First-principles data

* Ge2SbAlTe5 in P3m1, neutral F interstitial, 36-atom cell: rev-vdW-DF2 maximum displacement of a host atom from its unrelaxed position 0.890 Å
* zinc-blende AlN, neutral Li$_{\mathrm{i}}$ center, 32-atom cell: r²SCAN maximum displacement of a host atom from its unrelaxed position 0.099 Å
* kagome FeGe, neutral Ge$_{\mathrm{i}}$ center, 36-atom cell: PBE maximum displacement of a host atom from its unrelaxed position 1.186 Å
* monoclinic InGaO3 in C2/m, neutral O vacancy (site 1 of 3), 30-atom cell: PBE maximum displacement of a host atom from its unrelaxed position 0.226 Å
* K2TiF6 in P-3, neutral Ti interstitial, 27-atom cell: PBE maximum displacement of a host atom from its unrelaxed position 0.202 Å
* HfZr$_2$TiO$_8$ in I-42m, neutral V$_{\mathrm{O}}$ center (4-fold site), 24-atom cell: PBEsol maximum displacement of a host atom from its unrelaxed position 0.184 Å
* ordered W$_{0.5}$Mo$_{0.5}$S$_2$ in P-3m1, neutral S$_{\mathrm{i}}$ center, 48-atom cell: PBE+D3(BJ) maximum displacement of a host atom from its unrelaxed position 2.397 Å
* ordered In$_{0.5}$Ga$_{0.5}$P in P3m1, neutral P$_{\mathrm{i}}$ center, 36-atom cell: PBE maximum displacement of a host atom from its unrelaxed position 1.197 Å
* M'-YTaO$_4$ in P2/c, neutral V$_{\mathrm{O}}$ center (4-fold site), 24-atom cell: r²SCAN maximum displacement of a host atom from its unrelaxed position 0.099 Å
* InP$_3$ in R-3m, neutral P$_{\mathrm{i}}$ center, 32-atom cell: PBE maximum displacement of a host atom from its unrelaxed position 0.845 Å
* GeSiO4 in Cmmm, neutral O interstitial, under +2% of biaxial strain in the (001) plane ({001} on the underlying tetragonal axes), 24-atom cell: PBEsol maximum displacement of a host atom from its unrelaxed position 0.690 Å
* Ba3ZrTi2O9 in Amm2, neutral Zr-on-Ti antisite, 30-atom cell: r²SCAN maximum displacement of a host atom from its unrelaxed position 0.140 Å
* C15 HfW$_2$ in Fd-3m, neutral O$_{\mathrm{i}}$ center, 24-atom cell: PBEsol maximum displacement of a host atom from its unrelaxed position 0.170 Å
* Y$_2$TaNbO$_8$ in P2, neutral V$_{\mathrm{O}}$ center (site 4 of 4), 24-atom cell: PBE maximum displacement of a host atom from its unrelaxed position 0.233 Å
* ordered GaP$_{0.25}$As$_{0.75}$ in R3m, neutral Ga$_{\mathrm{i}}$ center, 32-atom cell: PBEsol maximum displacement of a host atom from its unrelaxed position 0.212 Å
* TiNb$_3$Al$_2$C$_2$ in P3m1, neutral Nb$_{\mathrm{i}}$ center, 32-atom cell: PBE maximum displacement of a host atom from its unrelaxed position 1.745 Å
* YInN$_2$ in P4/mmm, neutral Y$_{\mathrm{i}}$ center, 32-atom cell: PBE maximum displacement of a host atom from its unrelaxed position 2.822 Å
* TaNbC in P3m1, neutral B interstitial, 27-atom cell: PBE maximum displacement of a host atom from its unrelaxed position 0.092 Å
* NbSnS$_4$ in P3m1, neutral S$_{\mathrm{i}}$ center, 24-atom cell: r2SCAN+D3(BJ) maximum displacement of a host atom from its unrelaxed position 1.095 Å
* Na2CrO4 in Cmcm, neutral Li interstitial, 28-atom cell: r²SCAN (remark: doubtful) maximum displacement of a host atom from its unrelaxed position 0.663 Å
* ordered PtGe$_{0.25}$Si$_{0.75}$ in Pmc2$_1$, neutral N$_{\mathrm{i}}$ center, 32-atom cell: PBEsol maximum displacement of a host atom from its unrelaxed position 0.652 Å
* TaRuN in P4/nmm, neutral V$_{\mathrm{Ru}}$ center, 24-atom cell: PBE maximum displacement of a host atom from its unrelaxed position 0.077 Å
* InAl$_5$Sb$_6$ in C222, neutral H$_{\mathrm{i}}$ center, 24-atom cell: PBEsol maximum displacement of a host atom from its unrelaxed position 0.708 Å
* α-NaH$_2$N in Fddd, neutral Na$_{\mathrm{i}}$ center, 32-atom cell: r²SCAN maximum displacement of a host atom from its unrelaxed position 1.109 Å
* beta-Si$_3$N$_4$, neutral N$_{\mathrm{i}}$ center, 28-atom cell: PBEsol maximum displacement of a host atom from its unrelaxed position 0.229 Å
* ScInSiGeO7 in P1, neutral O interstitial, 33-atom cell: PBE maximum displacement of a host atom from its unrelaxed position 0.907 Å
* Hf$_2$ZrTiO$_8$ in Pm, neutral Zr$_{\mathrm{i}}$ center, 24-atom cell: PBEsol maximum displacement of a host atom from its unrelaxed position 0.689 Å
* sylvanite AuAgTe$_4$, neutral Te$_{\mathrm{i}}$ center, 24-atom cell: r²SCAN maximum displacement of a host atom from its unrelaxed position 2.782 Å
* ZnSiN$_2$ in R3m, neutral O$_{\mathrm{i}}$ center, 28-atom cell: PBEsol maximum displacement of a host atom from its unrelaxed position 0.380 Å
* CdZnSSe in P3m1, neutral H interstitial, 36-atom cell: PBEsol maximum displacement of a host atom from its unrelaxed position 1.239 Å
* alpha-Li$_3$N, neutral Li$_{\mathrm{i}}$ center, 32-atom cell: PBEsol maximum displacement of a host atom from its unrelaxed position 0.447 Å
* Al4P3As in Amm2, neutral Cu interstitial, 32-atom cell: r²SCAN maximum displacement of a host atom from its unrelaxed position 0.060 Å